DFT results

DFT-PBEsol predicts that Sc5RhAg4 in P4/mmm has an atomic volume of 18.7 A^3/atom. DFT-r2SCAN predicts that a neutral vanadium-site vacancy (site 4 of 7) in V13Pd3 in Amm2, orthorhombic (32 atoms per supercell) (remark: doubtful: a label or description may not fit the structure that was computed) has an average outward breathing displacement of the defect's nearest neighbours of -0.035 Å.